First-principles data

3C-silicon carbide [F$\bar{4}$3m], Pt$_{Si}$, 3C structure, Q = -1, electron spin 3/2, defect symmetry roughly Td (-43m) by DD-PBE0 on HSE06 geometries → total spin population on the C atoms 1.53 electrons, total spin population on the Pt atoms 0.84 electrons, total spin population on the Si atoms 0.63 electrons
diamond (carbon), Mo$_{C}$, q = 0, S = 1, ~T$_d$ by DFT-HSE06 → total spin population on the C atoms 0.53 electrons, total spin population on the Mo atoms 1.47 electrons